YTaGe [P4/nmm], (100) surface, 8.0 Å film
functional: DFT-LDA
work function Φ: 3.91 eV

Mg2ScPd2 [P-3m1], (11-20) surface, 9.0 Å film
functional: rev-vdW-DF2
work function Φ: 3.70 eV

Hf4AuGeN2 [P-6m2], (11-20) surface, 6.4 Å film
functional: DFT-LDA
work function Φ: 3.45 eV

AlGa3Zr3, thin (100)-oriented layer, slab thickness of about 10 Å, surface indexed in the ordered cell
functional: HSE06 hybrid DFT
work function Φ: 3.75 eV

SnSb3Te6, I_Te center (site 3 of 6) in a sheet, 1 of 12 replaced
functional: vdW-DF-cx
work function Φ: 4.80 eV

NiSrSi2, thin (11-20)-oriented layer, slab thickness of about 10 Å, surface indexed in the ordered cell
functional: HSEsol
work function Φ: 3.50 eV

ZnHfMg, thin (100)-oriented layer, approximately 8 Å thick, with In on the outermost Mg sites
functional: v2-sregTM
work function Φ: 4.13 eV

TaRu3Al2 [P4/mmm], (110) surface, 8.7 Å film
functional: mBEEF
work function Φ: 4.76 eV

InNbTi2 [P4/mmm, no. 123], (1 1 0) surface, t_film = 9.4 Å
functional: r2SCAN meta-GGA
work function Φ: 4.44 eV

In3AuCa3Ge2 [P-62m, no. 189], (10-10) surface, t_film = 12.7 Å
functional: optB88-vdW
work function Φ: 3.36 eV

Bi2AuTe [R-3m, no. 166], (11-20) surface, t_film = 8.3 Å
functional: r2SCAN meta-GGA
work function Φ: 4.44 eV

Cu6Ni5 [C2/m, no. 12], (0 0 1) surface, t_film = 10.7 Å
functional: MS-PBEl
work function Φ: 4.27 eV

CoAsS [Pmn2_1, no. 31], (0 1 0) surface, t_film = 18.1 Å
functional: mBEEF
work function Φ: 4.73 eV

alpha-AlAgO2, (10-10) surface, t_film = 6.7 Å
functional: r2SCAN meta-GGA
work function Φ: 5.42 eV

Pt4Cu3Al3 [P3m1], (11-20) surface, 8.3 Å film
functional: r²SCAN+SOC
work function Φ: 4.70 eV

Ga4Co2RuY [R-3m, no. 166], (10-10) surface, t_film = 3.5 Å
functional: HSE12s
remark: doubtful
work function Φ: 4.01 eV

CuBa2O4 [I4/mmm, no. 139], (0 0 1) surface, t_film = 12.8 Å
functional: DFT (PBEsol)
work function Φ: 3.30 eV

MgTiIrAl [F-43m], (110) surface, 13.1 Å film
functional: v2-sregTM
work function Φ: 4.15 eV

Ag2PtBa4 [C2/m, no. 12], (1 1 0) surface, t_film = 13.5 Å
functional: HSE12s
work function Φ: 2.41 eV

Sn6MgBa2 [P-3m1, no. 164], (11-20) surface, t_film = 13.9 Å
functional: v2-sregTM
work function Φ: 3.89 eV

RhMn4Ta5 [P4/mmm, no. 123], (1 1 0) surface, t_film = 8.5 Å
functional: HSE06 hybrid DFT
work function Φ: 4.70 eV

ZrTe2 [C2/m], (010) surface, 7.7 Å film
functional: DFT (PBEsol)
work function Φ: 4.68 eV

Ag2IrY3 [P-3m1, no. 164], (10-10) surface, t_film = 17.1 Å
functional: r2SCAN meta-GGA
work function Φ: 3.29 eV

InCu3Se4 [I-42m, no. 121], (1 0 0) surface, t_film = 8.4 Å
functional: HSE06 hybrid DFT
work function Φ: 5.33 eV